DFT results

amorphous SiO2 with 4.1 OH groups/nm², surface Si atom (bonded to 3 O, and to O of the adsorbate; 1.3 Å below the adsorbate-free surface's top heavy atom) beside reacted acetone (inserted into a surface Si-O bond), coverage 0.69 per nm² by HSE06 ΔSCF on r2SCAN+rVV10 geometries (remark: its lab check passed, but had no case like this; one small patch, and a learned potential made the glass; the surface is metastable, as it has a lower form; other products may be lower) -> core-level Si 2p3/2 binding energy (from the vacuum level of the adsorbate-free surface, calibrated to one measured line) 109.06 eV, core-level Si 2p3/2 binding-energy shift (relative to the substrate's own line) 0.15 eV
Si(111) slab with every first-layer Si terminated by a single OH, Si atom (in C3H9Si; bonded to 3 C, and to O of the surface) of the adsorbed product of the step O-H* + SiMe3(NMe2) → O-SiMe3* + HNMe2, coverage 0.87 per nm² by HSE06 ΔSCF on r2SCAN+rVV10 geometries (remark: its lab check passed, but had no case like this; an idealized termination; the product may have lower forms) -> core-level Si 2p3/2 binding energy (from the vacuum level of the adsorbate-free surface, calibrated to one measured line) 105.36 eV, core-level Si 2p3/2 binding-energy shift (relative to the substrate's own line) 1.57 eV